HISS+SOC run on tetragonal sodium tetraiodoaluminate (I-4, No. 82), (1 0 0) slab, 7.1 Å thick layer (remark: doubtful: it includes the strain energy of another functional's geometry) finished: surface energy = 0.02 J/m2
GGA-PBEsol run on monoclinic Ba2CN2Br2 (C2/m, No. 12), neutral native Br interstitial, 28 atoms per supercell finished: net spin moment of the cell = 1 μB, largest spin moment on one atom = 0.146 μB
r2SCAN meta-GGA run on hexagonal Ni3Mo (P63/mmc, No. 194), Co replacing Mo, on 1 of 6 sublattice sites finished: lattice constant a = 5.011 Å, lattice constant c = 4.201 Å, mean distance from the doped site to its 12 nearest neighbours = 2.525 Å, change in volume per atom = -1.390 %
r2SCAN meta-GGA run on MgLaZnIn (F-43m) finished: lattice constant a = 7.322 Å
GGA-PBEsol run on orthorhombic Li2FrAs (Pmmn, No. 59) finished: bulk modulus = 20 GPa
GGA-PBEsol run on ZrScSe, slab model of the (101) surface, ca. 10 Å thick, in the ordered crystal's own setting, outermost Sc sites occupied by Ge finished: calculated band gap = 0.00 eV
BEEF-vdW run on Au5Cu4Ge (P4/mmm), (110) surface, 4.4 Å film (remark: doubtful: it includes the strain energy of another functional's geometry) finished: surface energy = 0.86 J/m2
HSE06 hybrid DFT run on ferroelectric orthorhombic zirconia, (1 1 0) slab, 7.3 Å thick layer finished: electron affinity = 1.50 eV [lab value: ZrO2 (phase not stated): electron affinity 2.4 eV]
PET-OMat-S (machine-learned potential) run on tetragonal CuAgCaSi2 (I-4m2, No. 119) finished: shear modulus (Hill average) = 43.36 GPa, Young's modulus (Hill average) = 110.8 GPa, elastic constant C11 = 134.3 GPa, elastic constant C12 = 37.76 GPa, elastic constant C13 = 65.22 GPa, elastic constant C33 = 147.8 GPa
HSE06 hybrid DFT run on Cs3KS2 (P-4m2), Ba substituting for Cs (site 2 of 3), 1 in 12 (remark: doubtful: it includes the strain energy of another functional's geometry) finished: substitution energy = 0.10 eV
HSE06 hybrid DFT run on tetragonal InPt2Pu2 (P4/mbm, No. 127) (remark: not the ground state) finished: magnetic moment = 2.07 μB/atom
GGA-PBEsol run on cubic BiAu (Fm-3m, No. 225), (1 1 0) slab, 18.6 Å thick layer finished: surface energy = 0.63 J/m2